First-principles data

crystal & system & method & remark & instantaneous force on the projectile [eV/Å] & projectile distance to the closest oxygen atom [angstrom] & signed depth of the projectile from the uppermost host atom (positive downward) [angstrom] \\
\hline
α-quartz SiO2(0001) with 9.7 geminal silanols per nm², after 6.3 exchanges per nm² of OH for Cl & one impact of a neutral 50 eV Ar atom, incident along the normal, on a line that passes 1.52 Å from Cl 0.7 Å above the top and 1.33 Å from O 2.2 Å below the top, slab at 0 K, at the moment of the greatest force on the projectile & r2SCAN molecular dynamics & one trajectory, not a mean & 23.9 & 1.65 & 1.49 \\